Computed values

Formula & Space group & Case & Functional & Remark & Result \\
\hline
scandium aluminum antimonide (ScAlSb$_2$) & R3m & neutral scandium-on-aluminum antisite, 28-atom cell & DFT (PBE) & - & average outward displacement of the defect's nearest neighbors 0.137 Å; max. displacement of host atoms 0.177 Å \\
titanium niobium nitride (TiNbN$_2$) & I4$_1$/amd & (001) slab, 4.3 Å film & DFT-LDA & - & average DOS within approximately ±0.2 eV of the Fermi level 0.735 states/eV per atom \\
Sb$_2$NbVO$_{10}$ & Pm & - & SCAN & - & calculated energy gap 1.28 eV \\
γ-P$_3$N$_5$(100) surface & - & 6.5 Å film & r2SCAN meta-GGA & - & vacuum work function 6.76 eV \\
ordered Ta$_{0.4}$Nb$_{0.6}$N & P$\bar{6}$m2 & - & r2SCAN meta-GGA & - & average DOS within approximately ±0.4 eV of the Fermi level 0.074 states/eV per atom \\
zinc-blende AlAs(110) surface & - & 16.2 Å film & r2SCAN meta-GGA & doubtful: it includes the strain energy of another functional's geometry & specific surface energy 0.86 J m⁻² \\
3R-MoSe$_2$ & - & 2D sheet, 1 layer & DFT-LDA & - & E$_f$ -0.69 eV atom⁻¹ \\
CoAgSn2 & Pmn21 & (010) surface, 6.9 Å film & r2SCAN meta-GGA & doubtful: it includes the strain energy of another functional's geometry & specific surface energy 0.66 J m⁻² \\